DFT results

* WB$_{6}$O$_{12}$ [R$\bar{3}$]: r2SCAN density 3.62 g/cm³, cohesive energy 6.61 eV/atom
* zircon-type CaCrO$_{4}$, point defect Cu$_{i}$: r2SCAN binding energy of one added Cu atom -1.06 eV, volume that one added Cu atom takes up 7.5 Å³, change of the cell's net moment with one Cu atom added 1 μB
* CaAg$_{2}$SnO$_{4}$(22$\bar{1}$) [C2/c]: r2SCAN+rVV10 surface energy 1.0 J/m²
* half-Heusler HfRhSb [F-43m]: r2SCAN net magnetic moment 0.0 μB per atom